Q: What does r2SCAN ΔSCF on r2SCAN+rVV10 geometries give for a surface O atom (bonded to H and Si, and to Nb of the adsorbate; donating an H bond to O; 0.2 Å below the adsorbate-free surface's top heavy atom) beside intact adsorbed NbCl5 on α-cristobalite SiO₂(101) surface with 4.9 single silanol groups per nm² (coverage 0.61 per nm²) (remark: its lab check passed, but had no case like this)?
A: The oxygen 1s ionisation energy referred to the adsorbate-free surface's vacuum level after calibration against a single measured line is 539.06 eV, the O 1s binding energy shift relative to the substrate peak is 1.09 eV, the initial-state part of BE(O 1s) − BE(substrate O 1s) is 1.26 eV and the O 1s XPS shift due to final-state effects, measured from the substrate's own peak is -0.17 eV.

Task: estimate the PBEsol ΔSCF on r2SCAN+rVV10 geometries result for a surface O atom (bonded to 3 Hf, and to Zr of the adsorbate; 1.1 Å below the adsorbate-free surface's top heavy atom) beside intact adsorbed Zr(NMe2)4 on hydroxylated monoclinic HfO₂(1̄11) surface (2.3 terminal OH/nm², 2.3 bridging OH/nm²) (coverage 0.76 per nm²) (remark: its lab check passed, but had no case like this; at best metastable, as a reacted form is lower).
Answer: oxygen 1s ionisation energy referred to the adsorbate-free surface's vacuum level after calibration against a single measured line 535.26 eV and O 1s binding energy shift relative to the substrate peak -0.09 eV

Task: estimate the r2SCAN ΔSCF on r2SCAN+rVV10 geometries result for a surface O atom (bonded to H and 2 Al; donating an H bond to O; 2.5 Å below the adsorbate-free surface's top heavy atom) beside intact adsorbed WOCl4 on non-crystalline Al₂O₃ carrying 7.2 OH per nm² of surface (coverage 0.90 per nm²) (remark: its lab check passed, but had no case like this; one small patch, and a learned potential made the glass; the surface is metastable, as it has a lower form; a bond of the surface opens).
Answer: oxygen 1s ionisation energy referred to the adsorbate-free surface's vacuum level after calibration against a single measured line 537.77 eV, O 1s binding energy shift relative to the substrate peak 1.74 eV, initial-state part of BE(O 1s) − BE(substrate O 1s) 1.29 eV and O 1s XPS shift due to final-state effects, measured from the substrate's own peak 0.45 eV

Q: What does PBEsol ΔSCF on r2SCAN+rVV10 geometries give for an O atom (in C6H15O3Si; bonded to C and Si; accepting an H bond from N; one of 3 alike) of the adsorbed product of the step N-H* + Si(OEt)4 → N-Si(OEt)3* + EtOH on β-Si3N4(0001) with 6.0 NH2 and 6.0 NH per nm² (coverage 0.67 per nm²) (remark: its lab check passed, but had no case like this; the product may have lower forms)?
A: The oxygen 1s ionisation energy referred to the adsorbate-free surface's vacuum level after calibration against a single measured line is 536.42 eV.

Q: What does PBEsol ΔSCF on r2SCAN+rVV10 geometries give for a surface O atom (bonded to Ga, Zn and In; 2.0 Å below the surface's top heavy atom) of InGaZnO₄ (amorphous, bare surface) (remark: its lab check passed, but had no case like this; one small patch, and a learned potential made the glass)?
A: The O 1s core ionization energy (vacuum-level reference, calibrated using one measured peak) is 536.16 eV and the O 1s binding energy shift relative to the substrate peak is 0.08 eV.

Q: What does r2SCAN ΔSCF on r2SCAN+rVV10 geometries give for an O atom (bonded to C, and to Si and Ti of the surface) of intact adsorbed acetone on bare C54-TiSi2(001) (coverage 0.64 per nm²) (remark: its lab check passed, but had no case like this; the thin slab distorts; the surface is metastable, as it has a lower form)?
A: The O 1s binding energy (referenced to the Fermi level, calibrated to one measured line) is 531.75 eV.

Q: What does r2SCAN ΔSCF on r2SCAN+rVV10 geometries give for an O atom (bonded to H and C; donating an H bond to O) of intact adsorbed acetic acid on (0001) face of ruthenium with 25% of its hcp hollows filled by oxygen in a 2×2 superstructure (coverage 0.99 per nm²)?
A: The O 1s binding energy (referenced to the Fermi level, calibrated to one measured line) is 533.29 eV.

Q: What does r2SCAN ΔSCF on r2SCAN+rVV10 geometries give for an O atom (bonded to H and C, and to Ta of the surface) of intact adsorbed EtOH on TaN(100) (cubic, clean, distorted) (coverage 0.65 per nm²) (remark: its lab check passed, but had no case like this; the thin slab distorts; the surface is metastable, as it has a lower form; the slab is probably too thin, so it may be 0.4 eV off)?
A: The O 1s binding energy (referenced to the Fermi level, calibrated to one measured line) is 534.58 eV.